Q: What does GGA-PBEsol give for trigonal La9Co2Sn3 in P-3m1?
A: The E_form is -0.5 eV per atom.

Task: estimate the r²SCAN result for tetragonal ordered Sc0.8Ga0.2N in I-4m2.
Answer: harmonic average of the effective mass of holes over crystal directions 1.440 m₀, Voigt–Reuss–Hill shear modulus 51.06 GPa, VRH Young's modulus 137.9 GPa, elastic stiffness coefficient c11 252.5 GPa and elastic stiffness coefficient c12 75.64 GPa